DFT results

* cubic NbN (Fm-3m, #225), in compression along [100], other stresses relaxed: r²SCAN (remark: in r2SCAN the structure is unstable, or nearly so, even before it's strained) true compressive stress (at 12% compressive strain) 145.6 GPa, true compressive stress (at 14% compressive strain) 188.1 GPa, true compressive stress (at 16% compressive strain) 238.1 GPa, true compressive stress (at 18% compressive strain) 289.7 GPa, true compressive stress (at 20% compressive strain) 347.0 GPa, true compressive stress (at 22% compressive strain) 406.3 GPa
* TiAl (P4/mmm), L10 structure, in compression along [110], other stresses relaxed: RPBE true compressive stress (at 12% compressive strain) 26.8 GPa